First-principles data

Compound	Case	Method	Remark	C_Q(⁶⁷Zn) [MHz]
amorphous InGaZnO4	Zn atom (bonded to 5 O; to 4 O without the defect; 2.75 Å from the defect) at interstitial H (charge +1; as a hydroxyl; nearest metals In at 2.5 Å, Ga at 2.6 Å, Ga at 2.7 Å, Zn at 2.7 Å and In at 3.0 Å)	LAK on r2SCAN geometries	such values missed their lab check; a learned potential made the glass	21.6